Fe$_{4}$P [Pm$\bar{3}$m] by MACE-MPA-0 (machine-learned potential) => cell volume per atom 14 A^3/atom